Computed values

Within r2SCAN+rVV10, Y-doped m-Hf₀.₇₅Zr₀.₂₅O₂ (P21/c), 12.5 cat% Y, with 3.12% compensating O vacancies (zero external stress, random alloy modelled by one Hf₂₁Zr₇Y₄O₆₂ SQS) is found to have a lattice parameter β of the monoclinic cell of 98.9 degrees and a volume per cation of 35.13 Å^3.